monoclinic HfO2, zirconium–strontium defect pair (Zr_{Hf}–Sr_{Hf}), charge -1, spin 1/2, about C1 symmetry, nucleus: Hf with 7 O at 2.03 to 2.28 Å, 3.89 Å from the atom with the most spin
functional: hybrid DFT (HSE06)
spin density integrated over the atom's Voronoi cell: 0.006 electrons
PAW-sphere p spin population of the atom: 0.002 electrons
d-orbital spin population in the atom's PAW sphere: 0.004 electrons

4H-SiC (P63mc), vacancy–sulfur defect pair (Vac_{Si}–S_{C}), 4H polytype, charge -1, spin 1/2, on the hexagonal site of C and the quasi-cubic site of Si, about C1 symmetry, nucleus: Si with 4 C at 1.85 to 1.89 Å, 1.85 Å from the atom with the most spin
functional: DD-PBE0 on HSE06 geometries
spin density integrated over the atom's Voronoi cell: 0.017 electrons